DFT results

At the r²SCAN on HSE06 geometries level, the point defect Cu_Zr in monoclinic ZrO2 in P2_1/c, monoclinic (charge 0, spin 1/2, about C1 symmetry, nucleus: Zr with 7 O at 2.05 to 2.28 Å, 2.11 Å from the atom with the most spin) (remark: hardly checked against measurements for such a metal; the isotropic part lacks core polarization; in a test radical the isotropic part was over 25% off the all-electron value) shows a Zr-91 spin-dipolar hyperfine constant A_dip (A∥ = A_iso + 2A_dip) of 0.52 MHz.